Formula, Case, Functional, Remark, Result
"dried amorphous SiO2, with strained, exposed Si and 1.4 free OH per nm²", "Si atom (in H5Si2; bonded to 3 H and Si) of reacted Si2H6 (split into H5Si2 (on O) and H (on Si)), coverage 0.69 per nm²", r2SCAN ΔSCF on r2SCAN+rVV10 geometries, "its lab check passed, but had no case like this; one small patch, and a learned potential made the glass; the surface is metastable, as it has a lower form; other products may be lower", "core-level Si 2p3/2 binding energy (from the vacuum level of the adsorbate-free surface, calibrated to one measured line) 105.81 eV; core-level Si 2p3/2 binding-energy shift (relative to the substrate's own line) -3.00 eV; initial-state part of the Si 2p3/2 shift (relative to the substrate's own line) -2.51 eV; final-state (screening) part of the Si 2p3/2 shift (relative to the substrate's own line) -0.49 eV"
gas-phase dissociative electron attachment e⁻ + GaMe2(SH) → GaMe2 + SH⁻, -, ωB97M-V//ωB97X-D3(BJ), not checked against measurements, thermochemical threshold energy at 0 K 1.54 eV